Calculated properties

When triclinic V<sub>4</sub>Si<sub>4</sub>O<sub>13</sub> in P-1 is calculated with r2SCAN+U, the density is 3.68 g cm⁻³ and the E<sub>compound</sub> − E<sub>competing</sub> phases is 78 meV/atom. When monoclinic Zr<sub>4</sub>HfMgN<sub>6</sub> in C2/m is calculated with r²SCAN, the density is 7.69 g cm⁻³, the E<sub>compound</sub> − E<sub>competing</sub> phases is 22 meV/atom, the atomisation energy per atom is 6.81 eV per atom and the DOS at E<sub>F</sub> is 0.22 per eV per atom. When orthorhombic cadmium gallium selenide in C222<sub>1</sub> is calculated with r2SCAN+rVV10, the density is 5.17 g cm⁻³, the E<sub>compound</sub> − E<sub>competing</sub> phases is 57 meV/atom and the atomisation energy per atom is 3.28 eV per atom. In experiments on CdGa2Se4 (defect chalcopyrite, I-4), the density is 5.32 g/cm³. We ran r²SCAN on orthorhombic AlB<sub>11</sub>C<sub>3</sub>N<sub>10</sub> in Aem2 and found that its density is 1.93 g cm⁻³, its E<sub>compound</sub> − E<sub>competing</sub> phases is 113 meV/atom and its atomisation energy per atom is 6.72 eV per atom. When BaAlGe in P-6m2 is calculated with r²SCAN, the density is 4.61 g cm⁻³, the E<sub>compound</sub> − E<sub>competing</sub> phases is -22 meV/atom, the atomisation energy per atom is 3.74 eV per atom and the DOS at E<sub>F</sub> is 0.46 per eV per atom. When rhombohedral Al<sub>4</sub>Pd<sub>3</sub> in R-3m is calculated with r²SCAN, the density is 6.61 g cm⁻³, the E<sub>compound</sub> − E<sub>competing</sub> phases is 33 meV/atom, the atomisation energy per atom is 4.62 eV per atom and the DOS at E<sub>F</sub> is 0.35 per eV per atom. We ran r2SCAN+rVV10 on CsSiB2 in I4/mmm and found that its density is 3.61 g cm⁻³, its E<sub>compound</sub> − E<sub>competing</sub> phases is 105 meV/atom and its atomisation energy per atom is 4.54 eV per atom. When monoclinic ReTaO<sub>6</sub> in Pc is calculated with r²SCAN, the density is 7.06 g cm⁻³, the E<sub>compound</sub> − E<sub>competing</sub> phases is 48 meV/atom and the atomisation energy per atom is 6.29 eV per atom.